formula; case; functional; remark; result
W(110) (clean surface); "reaction AcOH → C2H3O2* + H* (by C-H scission; AcOH = acetic acid), 1.13 nm² supercell"; optB88-vdW//r2SCAN+rVV10; r2SCAN+rVV10 missed its lab check on barriers; transition-state energy (relative to the separated reactants) -0.84 eV
a-HfO2 (6.7 OH/nm²); "reaction [C4H10O3P]H* + Hf(MeCp)2Me(OMe) → [C4H10O3P]Hf(MeCp)2(OMe)* + CH4 (Hf(MeCp)2Me(OMe) = methoxo(methyl)bis(methylcyclopentadienyl)hafnium) at a full inhibitor layer of butylphosphonic acid (bound by BuPO3H2 + OH* → PC4H10O3* + H2O; 3.3 per nm²), 1.19 nm² supercell"; HSE06-D3(BJ)//r2SCAN+rVV10; "not checked against measurements; one patch of a glass that a learned potential made"; "transition-state energy (relative to the separated reactants) 0.09 eV; activation barrier (from the adsorbed state) 1.01 eV"
Ru(0001) (clean surface); "reaction RuCp2 → C10H9Ru* + H* (by C-H scission; RuCp2 = bis(cyclopentadienyl)ruthenium) at a full inhibitor layer of acetylacetone (enol) (bound by Hacac → C5H7O2* + ½ H2; 2.5 per nm²), less one molecule per cell,, 1.57 nm² supercell"; r2SCAN+rVV10; not checked against measurements; "transition-state energy (relative to the separated reactants) -0.48 eV; activation barrier (from the adsorbed state) 0.39 eV; shift of the transition-state energy by the inhibitor (inhibited less uninhibited surface, each at its best site) 1.60 eV; reaction energy (from the separated reactants to the adsorbed products) -0.84 eV"
Cu(111) (clean surface); "reaction [C5H4N]* + RuCp2 → C5H5* + [C5H4N]Ru(C5H5)* (RuCp2 = bis(cyclopentadienyl)ruthenium) at a full inhibitor layer of pyridine (bound by pyridine → C5H4N* + ½ H2; 4.7 per nm²), 1.48 nm² supercell"; rev-vdW-DF2//r2SCAN+rVV10; "not checked against measurements; from a constrained structure, not a true saddle"; "transition-state energy (relative to the separated reactants) 5.94 eV; activation barrier (from the adsorbed state) 6.46 eV"
native copper oxide modeled as Cu2O(100) with 5.6 bridging OH nm⁻²; "reaction [C5H7O2]* + HfCl4 → Cl* + [C5H7O2]HfCl3* at a full inhibitor layer of acetylacetone (enol) (bound by Hacac + OH* → C5H7O2* + H2O; 2.8 per nm²), 1.43 nm² supercell"; optB88-vdW//r2SCAN+rVV10; "not checked against measurements; from a constrained structure, not a true saddle"; "transition-state energy (relative to the separated reactants) -0.05 eV; activation barrier (from the adsorbed state) 0.40 eV"
clean (110) surface of NiAl; reaction MoO2Cl2 → MoO2Cl* + Cl*, 0.92 nm² supercell; optB88-vdW//r2SCAN+rVV10; "r2SCAN+rVV10 missed its lab check on barriers; a higher saddle may lie on the way"; transition-state energy (relative to the separated reactants) -2.31 eV
a-Ta2O5 (4.7 OH/nm²); "reaction [C2H3O2]* + MoO2Cl2 → Cl* + [C2H3O2]MoO2Cl* at a full inhibitor layer of acetic acid (bound by AcOH + OH* → C2H3O2* + H2O; 3.9 per nm²), 1.27 nm² supercell"; ωB97M-V//r2SCAN+rVV10; "not checked against measurements; a lower path may exist; one patch of a glass that a learned potential made; the reference layer relaxed to a lower form; the slab has a lower form; the top may be a constrained point on the way into the layer"; transition-state energy (relative to the separated reactants) -0.59 eV
amorphous Si40O40N18C10H14 cell representing SiOCN with 11 at.% H; reaction Si-N + NH3 → Si-NH2 + H-N of one molecule with one Si-N bond, average of 3 typical bonds; rev-vdW-DF2 on r2SCAN+rVV10 geometries; "barely checked against measurements; the glass is a bond-switching model; probably about 0.2 eV too low, to judge by coupled cluster on molecules; at some sites the attacked bond doesn't fully break; at some sites a higher saddle may lie on the way"; transition-state energy (relative to the free gas and the empty glass) 2.72 eV